Calculated properties

Within CCSD(T)//ωB97X-D3(BJ), the gas-phase dissociative ionization e⁻ + GeFBr → GeF + Br⁺ + 2 e⁻ (remark: not checked against measurements) is found to have a minimum energy thermochemically required for the reaction at 0 K of 15.23 eV.
the gas-phase dissociative electron attachment e⁻ + TiCp(NH2)2 → Ti(NH2)2 + Cp⁻ was studied in B2GP-PLYP-D3(BJ)//ωB97X-D3(BJ) (remark: not checked against measurements), where its minimum energy thermochemically required for the reaction at 0 K equals 2.51 eV.
the gas-phase dissociative electron attachment e⁻ + C5F12 → n-C3F7 + C2F5⁻ (parent molecule: perfluoropentane) was studied in PBE0-D3(BJ)//ωB97X-D3(BJ) (remark: not checked against measurements), where its minimum energy thermochemically required for the reaction at 0 K equals 1.72 eV.
dissociative electron attachment to gas-phase IrBr(CO)3 yielding Br⁻ and Ir(CO)3 was studied in r²SCAN-D4//ωB97X-D3(BJ) (remark: not checked against measurements), where its minimum energy thermochemically required for the reaction at 0 K equals 0.13 eV.
the gas-phase dissociative ionization e⁻ + GeH2(SMe2) → GeH2⁺ (as loosely held pieces) + Me2S + 2 e⁻ was studied in r²SCAN-D4//ωB97X-D3(BJ) (remark: not checked against measurements), where its minimum energy thermochemically required for the reaction at 0 K equals 10.06 eV.
the gas-phase dissociative electron attachment e⁻ + Ti(NH2)3(NMe2) → Ti(NH2)2(NMe2) + NH2⁻ was studied in PBE0-D3(BJ)//ωB97X-D3(BJ) (remark: not checked against measurements), where its minimum energy thermochemically required for the reaction at 0 K equals 3.03 eV.
F atom elimination from GeF2Cl2 upon gas-phase electron capture to leave the GeFCl2⁻ anion was studied in PBE0-D3(BJ)//ωB97X-D3(BJ) (remark: not checked against measurements), where its minimum energy thermochemically required for the reaction at 0 K equals 1.25 eV.
the gas-phase ion-pair formation e⁻ + Ru(EtCp)Et → Ru(EtCp)⁺ + C2H5⁻ + e⁻ was studied in PBE0-D3(BJ)//ωB97X-D3(BJ) (remark: not checked against measurements), where its minimum energy thermochemically required for the reaction at 0 K equals 8.98 eV.